When SrLaCo (#63) is calculated with r2SCAN meta-GGA, the density of electronic states g(E) within roughly 0.2 eV on either side of the Fermi level is 1.065 states/eV per atom.
We ran r2SCAN+rVV10 on Ge2Te3 (#166) and found that its density of electronic states g(E) within roughly 0.2 eV on either side of the Fermi level is 0.531 states/eV per atom.
When Ga8Sn(110) (#139) (d_slab = 12.3 Å) is calculated with DFT-LDA, the density of electronic states g(E) within roughly 0.2 eV on either side of the Fermi level is 0.391 states/eV per atom.
We ran TM on Fe2NiAs(100) (#139) (d_slab = 7.0 Å) and found that its density of electronic states g(E) within roughly 0.2 eV on either side of the Fermi level is 0.633 states/eV per atom and its maximum local spin moment is 2.920 Bohr magnetons.
We ran r2SCAN meta-GGA on CaFeNiAs2(100) (#119) (d_slab = 6.0 Å) (remark: not the ground state) and found that its density of electronic states g(E) within roughly 0.2 eV on either side of the Fermi level is 0.561 states/eV per atom, its spin polarization near E_F is 3.60 % and its maximum local spin moment is 2.813 Bohr magnetons.
When a (001)-cut slab of CmAs (thickness: approx. 12 Å) is calculated with HSE06 hybrid DFT, the density of electronic states g(E) within roughly 0.2 eV on either side of the Fermi level is 0.065 states/eV per atom, the spin polarization near E_F is 87.26 % and the maximum local spin moment is 6.813 Bohr magnetons.
When ordered Zr0.25Ti0.75N (#139) is calculated with GGA-PBEsol, the density of electronic states g(E) within roughly 0.2 eV on either side of the Fermi level is 0.407 states/eV per atom.
We ran HSE06 hybrid DFT on a (11-20)-cut slab of CaAuAs (about 11 Å thick, orientation given in the ordered crystal's axes, with antimony in place of the outermost arsenic) and found that its density of electronic states g(E) within roughly 0.2 eV on either side of the Fermi level is 0.245 states/eV per atom.
When NbNi4P2(001) (#136) (d_slab = 5.3 Å) is calculated with SOGGA, the density of electronic states g(E) within roughly 0.2 eV on either side of the Fermi level is 0.895 states/eV per atom.
When NiCu4Al2(010) (#8) (d_slab = 8.9 Å) is calculated with GGA-PBEsol, the density of electronic states g(E) within roughly 0.2 eV on either side of the Fermi level is 0.363 states/eV per atom.
When MgLaSn (#129) is calculated with r2SCAN-L, the density of electronic states g(E) within roughly 0.2 eV on either side of the Fermi level is 0.905 states/eV per atom.
We ran DFT-LDA on the (11-20) surface of Ir2Cu3Al3 (P3m1) (10.4 Å film) and found that its density of electronic states g(E) within roughly 0.2 eV on either side of the Fermi level is 0.421 states/eV per atom.